Computed values

An F atom (in F4H2NW; bonded to W; accepting 2 H bonds from O; one of 4 alike) of the adsorbed product of the step O-WF5* + NH3 → O-WF4(NH2)* + HF (earlier: WF6 binds at O-H and loses F as HF) on α-cristobalite SiO2(101) with 4.9 single silanols per nm² (coverage 0.61 per nm²) was studied in HSE06 ΔSCF on r2SCAN+rVV10 geometries (remark: not checked against measurements; the product may have lower forms), where its core-level F 1s binding-energy shift (relative to F bonded to W in gaseous WF6) equals -2.11 eV.

An F atom (bonded to Si of the surface; accepting an H bond from F) of reacted NF3 (split into N2 (with N from the slab, with no bond to the surface), 2 × F (on Si) and HF (with H from the slab, with no bond to the surface)) on amorphous Si3N4 with 4.3 NH2 and 4.3 NH per nm² (coverage 0.86 per nm²) was studied in PBEsol ΔSCF on r2SCAN+rVV10 geometries (remark: not checked against measurements; one small patch, and a learned potential made the glass; the surface is metastable, as it has a lower form; other products may be lower), where its core-level F 1s binding-energy shift (relative to F bonded to N in gaseous NF3) equals -5.63 eV.

Within RPBE ΔSCF on r2SCAN+rVV10 geometries, an F atom (in F3S; bonded to S; F-S 1.55 Å; one of 2 alike) of reacted SF6 (split into F3S (on O) and 3 × F (on Mo)) on O-covered Mo(110) (0.50 ML, threefold sites, 2×1) (surface coverage 0.89 nm⁻²) (remark: not checked against measurements; other products may be lower) is found to have a core-level F 1s binding-energy shift (relative to F bonded to S in gaseous SF6, after adding the adsorbate-free surface's work function) of -2.53 eV.

Within PBEsol ΔSCF on r2SCAN+rVV10 geometries, an F atom (bonded to W; F-W 1.83 Å; one of 2 alike) of intact adsorbed WF6 on bare NiSi(010), in the setting Pnma, whose b is the shortest axis (coverage 0.89 per nm²) (remark: not checked against measurements; the thin slab distorts; the surface is metastable, as it has a lower form; partly dissociated, with a bond stretched by over 18%; at best metastable, as a reacted form is lower) is found to have a core-level F 1s binding-energy shift (relative to F bonded to W in gaseous WF6, after adding the adsorbate-free surface's work function) of -3.44 eV.

Within PBEsol ΔSCF on r2SCAN+rVV10 geometries, an F atom (bonded to Si of the surface; accepting an H bond from F) of reacted XeF2 (split into Xe (with no bond to the surface), HF (with H from the slab, with no bond to the surface) and F (on Si)) on 4H-SiC(0001), with one H on each top Si atom (coverage 1.02 per nm²) (remark: not checked against measurements; other products may be lower) is found to have a core-level F 1s binding-energy shift (relative to F bonded to Xe in gaseous XeF2) of -0.21 eV.

The F$_\text{O}$–V$_\text{Zn}$ complex in ZnO (charge -1, atom: F with 3 Zn at 2.04 to 2.05 Å, part of the defect) was studied in PBEsol ΔSCF on r2SCAN geometries (remark: such values missed their lab check, which had only other elements), where its core-level F 1s binding-energy shift (relative to F on O's site at charge +1) equals -0.98 eV.

An F atom (bonded to Si, and to Al of the surface; F-Si 1.73 Å, F-surface Al 1.98 Å) of intact adsorbed SiF4 on amorphous Al2O3 with 7.2 F per nm² (coverage 0.90 per nm²) was studied in PBEsol ΔSCF on r2SCAN+rVV10 geometries (remark: not checked against measurements; one small patch, and a learned potential made the glass; the surface is metastable, as it has a lower form; at best metastable, as a reacted form is lower; a bond of the surface opens), where its core-level F 1s binding-energy shift (relative to F bonded to Si in gaseous SiF4) equals -1.25 eV.

An F atom (bonded to Ti of the surface) of reacted F2 (split into 2 × F (on Ti)) on clean anatase-TiO$_{2}$(101) slab (surface coverage 0.86 nm⁻²) was studied in PBEsol ΔSCF on r2SCAN+rVV10 geometries (remark: not checked against measurements; other products may be lower), where its core-level F 1s binding-energy shift (relative to F bonded to F in gaseous F2) equals -7.40 eV.

Within HSE06 ΔSCF on r2SCAN geometries, the F$_\text{O}$–N$_\text{O}$ complex in rutile GeO$_{2}$ (charge 0, atom: F with 3 Ge at 1.97 to 2.08 Å and 1 N at 2.49 Å, part of the defect) (remark: such values missed their lab check, which had only other elements) is found to have a core-level F 1s binding-energy shift (relative to F on O's site at charge +1) of -0.76 eV.

The C$_\text{i}$–F$_\text{i}$ complex in Si (charge -1, atom: F with 1 Si at 1.67 Å, part of the defect) was studied in PBEsol ΔSCF on r2SCAN geometries (remark: such values missed their lab check, which had only other elements; one k-point can split like atoms by about 0.3 eV), where its core-level F 1s binding-energy shift (relative to interstitial F at charge +1) equals -2.60 eV.

An F atom (bonded to Mg of the surface) of reacted CF2 (split into CO (with O from the slab, on Mg) and 2 × F (on Mg)) on pristine MgO (100) facet (surface coverage 0.71 nm⁻²) was studied in r2SCAN ΔSCF on r2SCAN+rVV10 geometries (remark: not checked against measurements; other products may be lower), where its core-level F 1s binding-energy shift (relative to F bonded to C in gaseous CF2) equals -8.60 eV, its initial-state part of the F 1s shift (relative to F bonded to C in gaseous CF2) equals -6.68 eV and its final-state (screening) part of the F 1s shift (relative to F bonded to C in gaseous CF2) equals -1.92 eV.

Within RPBE ΔSCF on r2SCAN+rVV10 geometries, an F atom (bonded to Mo, and to Al of the surface; F-Mo 2.08 Å, F-surface Al 1.82 Å; one of 2 alike) of intact adsorbed MoF6 on pristine NiAl (110) facet (surface coverage 1.08 nm⁻²) (remark: not checked against measurements; partly dissociated, with a bond stretched by over 18%) is found to have a core-level F 1s binding-energy shift (relative to F bonded to Mo in gaseous MoF6, after adding the adsorbate-free surface's work function) of -3.42 eV.